{"formula": "Ba2 La1 O6 Ru1", "sg": "P-1", "case": "substitutional As on the O site (site 3 of 3), 1 out of 18", "xc": "r²SCAN", "remark": "not the ground state", "mean distance from the doped site to its nearest neighbour [Å]": 1.854, "change in volume per atom [%]": 3.461}
{"formula": "ZnSiO3", "sg": "Ibam", "case": "Se substituting for O (site 1 of 3), 1 in 24", "xc": "r²SCAN", "mean distance from the doped site to its nearest neighbour [Å]": 2.235, "change in volume per atom [%]": -1.862}
{"formula": "β-vanadium pentoxide", "case": "substitutional K on the vanadium site (9-fold site), 1 out of 8", "xc": "rVV10", "mean distance from the doped site to its nearest neighbour [Å]": 2.601, "change in volume per atom [%]": 19.63}
{"formula": "Ba1 H2 I2 O7", "sg": "C2/c", "case": "substitutional As on the O site (site 4 of 4), 1 out of 14", "xc": "PBEsol", "mean distance from the doped site to its nearest neighbour [Å]": 1.921, "change in volume per atom [%]": 13.87}